Computed values

| Formula | Case | Functional | Remark | Arrhenius E_des for intact molecular desorption at 250 °C [eV] | log10(k_des/s⁻¹) for molecular desorption at 150 °C | log10(k_des/s⁻¹) for molecular desorption at 250 °C | log10(k_des/s⁻¹) for molecular desorption at 350 °C | log10(k_des/s⁻¹) for molecular desorption at 450 °C |
|---|---|---|---|---|---|---|---|---|
| OH-terminated amorphous HfO2 (6.7 OH nm⁻²) | SiH3Cl adsorbed, 1.19 nm² cell | transition-state theory on HSE06-D3(BJ)//r²SCAN+rVV10 | not checked against measurements; one patch of a glass that a learned potential made | 0.72 | 8.5 | 10.2 | 11.3 | 12.1 |